DFT results

At the r2SCAN with HSE06 band edges level, an Ag(i) center in zincblende silicon carbide (remark: a lower state may be missing; a further charge may be stable) shows a highest stable defect charge state of 1 e and a lowest stable net charge of 0.00 e.
According to PBE0-D3(BJ), gaseous HfF4(NMe3) has a distance from the central Hf to the ligand F atom of 1.913 Å, a distance from the central Hf to the ligand N atom of 2.432 Å, an IAO net atomic charge on the central hafnium atom of 1.90 e and a QTAIM charge on the central Hf of 2.82 e.